{"compound": "buckled-dimer Si0.5Ge0.5(100)p(2×2) surface without adsorbates", "system": "Ti atom (in Cl3Ti; bonded to 3 Cl, and to 2 Ge and 2 Si of the surface) of reacted TiCl4 (split into Cl3Ti (on Ge and Si) and Cl (on Si)), adsorbed at an areal density of 0.82/nm²", "method": "r2SCAN+rVV10", "remark": "one random arrangement of the alloy; other products may be lower", "height above the topmost non-hydrogen atom of the adsorbate-free surface [Å]": 1.2}
{"compound": "bare NiSi (010) substrate (Pnma axes, b < a, c)", "system": "F atom (bonded to Ta; F-Ta 1.86 Å; one of 2 alike) of intact adsorbed TaF5, adsorbed at an areal density of 0.89/nm²", "method": "r2SCAN+rVV10", "remark": "the thin slab distorts; the surface is metastable, as it has a lower form; partly dissociated, with a bond stretched by over 18%; at best metastable, as a reacted form is lower", "height above the topmost non-hydrogen atom of the adsorbate-free surface [Å]": 3.8}
{"compound": "fluorinated monoclinic HfO2(001), with 7.6 bridging F per nm²", "system": "F atom (bonded to Mo; F-Mo 1.83 Å) of intact adsorbed MoF6, coverage 0.95 per nm²", "method": "r2SCAN+rVV10", "remark": "one of several forms of this termination; the surface is metastable, as it has a lower form; partly dissociated, with a bond stretched by over 18%; at best metastable, as a reacted form is lower", "height above the topmost non-hydrogen atom of the adsorbate-free surface [Å]": 2.9}
{"compound": "bare Ir(111)", "system": "O atom (in C3NiO3; bonded to C; O-C 1.14 Å) of the adsorbed product of the step Ni(CO)4 → Ni(CO)3* + CO*, coverage 0.98 per nm²", "method": "r2SCAN+rVV10", "remark": "the product may have lower forms", "height above the topmost non-hydrogen atom of the adsorbate-free surface [Å]": 4.5}